Calculated properties

Chevrel phase InMo6Se8 [R-3] (r2SCAN structure) was studied in LAK, where its product ρλ of resistivity and mean free path (constant mean free path, along a) equals 44.2 ×10⁻¹⁶ Ω m², its product ρλ of resistivity and mean free path (constant mean free path, along c) equals 39.9 ×10⁻¹⁶ Ω m² and its product ρλ of resistivity and mean free path (constant mean free path, from the conductivity's mean over directions) equals 42.7 ×10⁻¹⁶ Ω m².